Calculated properties

| formula | space group | system | functional | result |
|---|---|---|---|---|
| GaAl₅P₃As₃ | P3m1 | As_{P}⁰ (site 3 of 3), 48-site supercell | HSE06@PBE | calculated largest E_g near the Fermi energy 1.984 eV; calculated energy gap between occupied and unoccupied states 1.984 eV |
| gamma′-NbCo₃ (111) | - | film 10.3 angstroms in thickness | vdW-DF-cx | DOS within ~0.2 eV of E_F 1.447 states/eV per atom |